| Formula | Symmetry | Case | Theory | Result |
|---|---|---|---|---|
| MgZn4Se3Te2 | R3m | -1% biaxial strain in the (0001) plane | LDA | E_strained − E_unstrained 1.784 meV/atom; ⟨σ∥⟩ (tension positive) -1.171 GPa |
| Pd3Cu2Ge | Cmmm | -1% uniaxial strain along [010] | PET-MAD-S 1.6 (machine-learned potential) | min. optical phonon freq. at Γ (imag. as negative) 89.83 cm⁻¹ |
| LaCoP | I41md | on the lattice of LaRhP | optB88-vdW | magnetization M 0.14 μB per atom |
| ScHf4Cu | P4/mmm | - | MS0 | formation energy -0.05 eV per atom |